Calculated properties

When Pt diffusion along the Σ5 (310)[001] symmetric tilt grain boundary in fcc Rh is calculated with r2SCAN meta-GGA (remark: this method missed its lab check), the ΔE_sub of Pt relative to the most stable Pt state there is 0.00 eV, the E(Pt_Rh + V_Rh pair) − E(most stable Pt state there) is 1.21 eV and the relative energy of the Pt interstitial or interstitialcy, referenced to the most stable Pt state there is 1.09 eV.